Crystal  Case  Method  Shortest F(adsorbate)-Cu(surface) bond length [Å]  Largest-magnitude change in Mo-F bond length on adsorption (signed) [Å]
MoF6 adsorbate on the clean (100) surface of copper  coverage 0.99 per nm², intact  r²SCAN+rVV10  2.02  0.227